DFT results

Within transition-state theory on HSE06-D3(BJ)//r2SCAN+rVV10, bis(hexafluoroacetylacetonato)copper adsorbed on amorphous SiO2 with 4.1 OH/nm² (surface cell area 2.90 nm²) (remark: not checked against measurements; one patch of a glass that a learned potential made; the slab has a lower form) is found to have an Arrhenius activation energy of molecular desorption at 250 °C of 1.17 eV, a lg(k_des/s⁻¹), molecular desorption, T = 150 °C of 4.7, a lg(k_des/s⁻¹), molecular desorption, T = 250 °C of 7.4, a lg(k_des/s⁻¹), molecular desorption, T = 350 °C of 9.2 and a lg(k_des/s⁻¹), molecular desorption, T = 450 °C of 10.5.
Within transition-state theory on optB88-vdW//r2SCAN+rVV10, MoCl5 adsorbed on a full inhibitor layer of 1-octanethiol (bound by OctSH → C8H17S* + ½ H2; 5.6 per nm²), less one molecule per cell, on bare TiN(100) (1.78 nm² cell) (remark: not checked against measurements; the adsorbed precursor is ionized, so this holds only at about one per cell; the reference layer relaxed to a lower form; with estimated vibrations) is found to have an Arrhenius activation energy of molecular desorption at 400 °C of 0.99 eV, a lg(k_des/s⁻¹), molecular desorption, T = 250 °C of 7.2, a lg(k_des/s⁻¹), molecular desorption, T = 400 °C of 9.4 and a lg(k_des/s⁻¹), molecular desorption, T = 550 °C of 10.7.
TiI4 adsorbed on a full inhibitor layer of aniline (bound by aniline → C6H6N* + ½ H2; 1.9 per nm²) on bare Ru(0001) (1.57 nm² cell) was studied in transition-state theory on rev-vdW-DF2//r2SCAN+rVV10 (remark: not checked against measurements; with estimated vibrations), where its Arrhenius activation energy of molecular desorption at 400 °C equals 3.03 eV, its lg(k_des/s⁻¹), molecular desorption, T = 250 °C equals -11.1, its lg(k_des/s⁻¹), molecular desorption, T = 400 °C equals -4.5 and its lg(k_des/s⁻¹), molecular desorption, T = 550 °C equals -0.4.
MoO2Cl2 adsorbed on a full inhibitor layer of aniline (bound by aniline → C6H6N* + H*; 1.7 per nm²) on bare amorphous HfO2 (1.19 nm² cell) was studied in transition-state theory on optB88-vdW//r2SCAN+rVV10 (remark: not checked against measurements; one patch of a glass that a learned potential made; with estimated vibrations), where its Arrhenius activation energy of molecular desorption at 400 °C equals 1.37 eV, its lg(k_des/s⁻¹), molecular desorption, T = 250 °C equals 3.8, its lg(k_des/s⁻¹), molecular desorption, T = 400 °C equals 6.8 and its lg(k_des/s⁻¹), molecular desorption, T = 550 °C equals 8.6.
Within transition-state theory on r2SCAN+rVV10, bis(acetylacetonato)dioxomolybdenum adsorbed on a full inhibitor layer of butanethiol (bound by BuSH → C4H9S* + ½ H2; 6.1 per nm²) on clean tungsten (110) surface (surface cell area 1.48 nm²) (remark: not checked against measurements; with estimated vibrations) is found to have an Arrhenius activation energy of molecular desorption at 250 °C of 0.58 eV, a log10 of the attempt frequency for molecular desorption in s⁻¹ at 250 °C of 18.6, a lg(k_des/s⁻¹), molecular desorption, T = 150 °C of 11.6 and a lg(k_des/s⁻¹), molecular desorption, T = 250 °C of 12.9.
Within transition-state theory on rev-vdW-DF2//r2SCAN+rVV10, tetrakis(dimethylamido)hafnium adsorbed on a full inhibitor layer of bis(dimethylamino)dimethylsilane (bound by SiMe2(NMe2)2 + H* → SiC4H12N* + C2H7N; 2.0 per nm²), less one molecule per cell, on amorphous MoO3 with 4.1 × 10¹⁴ OH/cm² (model of Mo native oxide) (surface cell area 1.46 nm²) (remark: not checked against measurements; its electronic state is in doubt; one patch of a glass that a learned potential made; with estimated vibrations) is found to have an Arrhenius activation energy of molecular desorption at 250 °C of 1.48 eV, a lg(k_des/s⁻¹), molecular desorption, T = 150 °C of 2.8, a lg(k_des/s⁻¹), molecular desorption, T = 250 °C of 6.2 and a lg(k_des/s⁻¹), molecular desorption, T = 350 °C of 8.4.
Tetrakis(dimethylamido)hafnium adsorbed on a full inhibitor layer of (dimethylamino)trimethylsilane (bound by SiMe3(NMe2) → SiC3H9* + C2H6N*; 1.3 per nm²), less one molecule per cell, on bare C54-phase TiSi2(001) (surface cell area 1.57 nm²) was studied in transition-state theory on r2SCAN+rVV10 (remark: not checked against measurements; the slab has a lower form; with estimated vibrations), where its Arrhenius activation energy of molecular desorption at 250 °C equals 3.19 eV, its lg(k_des/s⁻¹), molecular desorption, T = 150 °C equals -14.0, its lg(k_des/s⁻¹), molecular desorption, T = 250 °C equals -6.7 and its lg(k_des/s⁻¹), molecular desorption, T = 350 °C equals -1.8.
Within transition-state theory on r2SCAN+rVV10, tetrakis(dimethylamido)hafnium adsorbed on a full inhibitor layer of (dimethylamino)trimethylsilane (bound by SiMe3(NMe2) → SiC3H9* + C2H6N*; 1.1 per nm²) on 0.50 ML O/Mo(110) in the (2×1) phase (3-fold hollow sites) (surface cell area 1.82 nm²) (remark: not checked against measurements; it binds more strongly between the inhibitors; rates may be too high at low temperature; with estimated vibrations) is found to have an Arrhenius activation energy of molecular desorption at 250 °C of 0.74 eV, a log10 of the attempt frequency for molecular desorption in s⁻¹ at 250 °C of 19.1, a lg(k_des/s⁻¹), molecular desorption, T = 150 °C of 10.2, a lg(k_des/s⁻¹), molecular desorption, T = 250 °C of 11.9 and a lg(k_des/s⁻¹), molecular desorption, T = 350 °C of 13.1.
Within transition-state theory on r2SCAN+rVV10, tetrakis(dimethylamido)hafnium adsorbed on a full inhibitor layer of butanethiol (bound by BuSH + OH* → C4H9S* + H2O; 3.8 per nm²), less one molecule per cell, on disordered RuO2 layer on Ru(0001), with 3.8 OH per nm² (a model of ruthenium's native oxide) (1.57 nm² cell) (remark: not checked against measurements; its electronic state is in doubt; one patch of a glass that a learned potential made; the reference layer relaxed to a lower form; with estimated vibrations) is found to have an Arrhenius activation energy of molecular desorption at 250 °C of 1.12 eV, a log10 of the attempt frequency for molecular desorption in s⁻¹ at 250 °C of 19.1, a lg(k_des/s⁻¹), molecular desorption, T = 150 °C of 5.8, a lg(k_des/s⁻¹), molecular desorption, T = 250 °C of 8.3 and a lg(k_des/s⁻¹), molecular desorption, T = 350 °C of 10.0.
Pentakis(dimethylamido)tantalum adsorbed on a full inhibitor layer of aniline (bound by aniline → C6H6N* + ½ H2; 3.9 per nm²), less one molecule per cell, on bare cubic TaN(100), distorted (1.54 nm² cell) was studied in transition-state theory on r2SCAN+rVV10 (remark: not checked against measurements; its electronic state is in doubt; the ideal slab's distortion is peculiar to this cell; with estimated vibrations), where its Arrhenius activation energy of molecular desorption at 250 °C equals 0.99 eV, its log10 of the attempt frequency for molecular desorption in s⁻¹ at 250 °C equals 19.6, its lg(k_des/s⁻¹), molecular desorption, T = 150 °C equals 7.9, its lg(k_des/s⁻¹), molecular desorption, T = 250 °C equals 10.1 and its lg(k_des/s⁻¹), molecular desorption, T = 350 °C equals 11.6.